Simulation summary

Task: estimate the r2SCAN meta-GGA result for Cu substituted for Si at the coincidence interface of tetragonal WSi2(110) and the Si-terminated 3C-SiC(111) surface (minimum-energy site, areal solute density 1/0.71 nm⁻², commensurate 4:9 surface cells, θ = 0.2°, ε(SiC) = -1.7%, -2.5%) (remark: an idealized interface, with no sites tried inside the SiC).
Answer: distance between the copper solute and its closest silicon neighbor 2.37 Å, distance between the copper solute and its closest tungsten neighbor 2.63 Å, q_Bader of the Cu solute -0.25 e, magnetic moment of the Cu solute (Hirshfeld) 0.00 μ_B and V_Vor(Cu solute) 14.6 Å3